We ran r2SCAN+rVV10 on CaBi5 (space group Cmmm) and found that its avg. Bader charge (Ca) is 1.36 e and its avg. Bader charge (Bi) is -0.27 e.
When TiMnAl (space group Amm2) is calculated with r²SCAN, the avg. Bader charge (Ti) is 1.13 e, the avg. Bader charge (Mn) is -1.09 e and the avg. Bader charge (Al) is -0.04 e.
When CsRbSnTe3 (space group P-1) is calculated with r2SCAN+rVV10, the avg. Bader charge (Cs) is 0.78 e, the avg. Bader charge (Rb) is 0.80 e, the avg. Bader charge (Sn) is 0.80 e and the avg. Bader charge (Te) is -0.80 e.
We ran r²SCAN on Nb2Pt9Al (space group P4/mmm) and found that its avg. Bader charge (Nb) is 1.71 e, its avg. Bader charge (Pt) is -0.61 e and its avg. Bader charge (Al) is 2.05 e.